Computed values

crystal, case, method, remark, energy change on moving the solute from an interstitial site in bulk Si to the most stable segregation site [eV]
interstitial O at the Σ3 (111)[1-10] symmetric tilt grain boundary in diamond-cubic Si, "defect charge 0, 1 atom per 1.16 nm² of GB plane", DFT (r2SCAN), not checked against measurements, -0.03